First-principles data

| compound | space group | case | theory | E_sol(N_C) [eV] | E_sol(N_C) at the solubility limit [eV] | volume change per N atom substituting for C [Å³] |
|---|---|---|---|---|---|---|
| tantalum carbide (Ta3C) | R-3m | isolated N impurity | PBEsol | -3.16 | 0.02 | -1.4 |
| Ti5Al2C3 MAX phase | - | isolated N impurity | r2SCAN | -4.08 | -0.22 | -2.6 |
| Nb4AlC2 | Cmcm | dilute N solute | r2SCAN | -2.26 | 0.37 | -1.3 |